Calculated properties

ordered Ga₂CS₀.₅Se₀.₅ [I4̄, #82] / PBE0 / calculated band gap 2.91 eV
In₄NP₂Bi [Pmm2, #25] / HSE06 / atomic volume 25.3 Å3/atom
VCoGe [P63/mmc], -2.4% biaxial strain in the (0001) plane / PET-OMAD-S (machine-learned potential) / lowest Γ-point phonon frequency excluding acoustic modes (imaginary reported as negative) 66.76 cm⁻¹
α-quartz GeO2 [P3121], -1.6% uniaxial strain along [1-100] / r2SCAN / calculated band gap 4.21 eV [experiment: unstrained GeO2 (hexagonal, quartz type, P3121): band gap 6.6 eV]